| Compound | Space group | Case | Theory | Result |
|---|---|---|---|---|
| LiBeN | P21/c | Si on N's site | r2SCAN with HSE06 band edges | emission width at 300 K (hole capture at charge -1) 0.57 eV |
| MgS2O7 (magnesium pyrosulfate) | P-1, #2 | substitutional N on the O site (NO), site 2i at 0.22 0.52 0.86 | r2SCAN with HSE06 band edges | emission width at 300 K (electron capture at charge 0) 0.89 eV |